Calculated properties

surface reaction CH3CH2C(C)(O)CHCHC_ads → CH3CH2C(O)CHCHC_ads + C_ads over Rh(211); r2SCAN+rVV10//rev-vdW-DF2 (remark: the same calculation in rev-vdW-DF2 missed its lab check; the slab's lower magnetic state isn't used); activation barrier from the adsorbed reactant 0.88 eV
first intermediate in the aqueous cleavage of the Si-O bond of Si(OH)F2-OSi(OH)3 (a cluster model of SiO2) by F⁻, 3 further explicit waters, etchant at 1 mol/L, associative path; at this point: adduct; B3LYP-D4/C-PCM; Si-O distance (bond to the leaving group) 1.640 Å
gas-phase abstraction Rh(acac)(cod) + OH → Rh(cyclo[CH2CH2CHCHCH2CHCHCH])(acac) + H2O, acac: acetylacetonate, cod: 1,5-cyclooctadiene; transition-state theory with Eckart tunneling on PBE0-D3(BJ)//ωB97X-D3(BJ) (remark: not checked against measurements; overstated, as the saddle lies below the reactants); log10 of the rate constant in cm³ molecule⁻¹ s⁻¹ (100 °C, high-pressure limit) -9.7; log10 of the rate constant in cm³ molecule⁻¹ s⁻¹ (200 °C, high-pressure limit) -10.4; log10 of the rate constant in cm³ molecule⁻¹ s⁻¹ (300 °C, high-pressure limit) -10.8; log10 of the rate constant in cm³ molecule⁻¹ s⁻¹ (400 °C, high-pressure limit) -11.1
amorphous Ga2O3 (a-Ga2O3), Ga atom (neighbours O at 1.89, 1.94, 1.95 and 2.05 Å; H at 1.62 Å; nearest metal Ga at 2.73 Å; 1.62 Å from the defect) at interstitial H (charge -1; as H on metal; nearest metals Ga at 1.6 Å, Ga at 2.0 Å, Ga at 2.7 Å, Ga at 2.8 Å and Ga at 3.2 Å); r2SCAN ΔSCF (remark: not checked against measurements; a learned potential made the glass; usually not the lowest form at this charge; without the cell's charged background, about 0.2 eV higher per unit of positive charge); core-level Ga 2p binding-energy shift (relative to its element's mean in the defect-free film) -0.19 eV